With PBE0-D3(BJ)//ωB97X-D3(BJ), we obtain for the gas-phase dissociative electron attachment e⁻ + Hf(NMe2)3(SMe) → Hf(NMe2)2(SMe) + NMe2⁻ (remark: not checked against measurements) a 0 K thermochemical threshold energy of 3.65 eV.

Calculations on the reaction Al-N + H2 → Al-H + H-N of one molecule with one Al-N bond in amorphous Al3O3N (at one 2.04 Å bond picked for a low transition state, with the attacked Al bonded to 1 O and 3 N, and the leaving N to 4 Al at angles of 107°, 110° and 112° to the bond) with transition-state theory on r2SCAN+rVV10 (remark: not checked against measurements; a learned potential made the glass; other bonds change too; no tunnelling or back reaction) yield a common logarithm of the preexponential factor A in s⁻¹ (T = 25 °C, zero-point contribution included) of 12.3, a common logarithm of the preexponential factor A in s⁻¹ (T = 400 °C, zero-point contribution included) of 12.4 and a common logarithm of the preexponential factor A in s⁻¹ (T = 900 °C, zero-point contribution included) of 12.4.

Calculations on Al(C2H5)2Cp adsorbed on Al/Ru-terminated RuAl(110) with optB88-vdW//rev-vdW-DF2 (remark: the same calculation in rev-vdW-DF2 missed its lab check on binding energies; an adsorbate's ring lies on the surface, and has nearly left its metal) yield a harmonic Gibbs free energy of adsorption at 10 Pa and 200 °C of -1.42 eV, a harmonic Gibbs free energy of adsorption at 10 Pa and 300 °C of -1.08 eV and a harmonic Gibbs free energy of adsorption at 10 Pa and 400 °C of -0.73 eV.

Calculations on one impact of a neutral 50 eV Ar atom on reconstructed bare β-Si3N4(0001) (incident at 75° from the normal, on a line that passes 0.98 Å from N at the top and 1.38 Å from Si 0.6 Å below the top, slab at 0 K, at the moment of the greatest force on the projectile) with r²SCAN (remark: not checked against measurements; one trajectory, not a mean) yield a potential energy relative to the slab at rest and the projectile at infinity of 8.75 eV.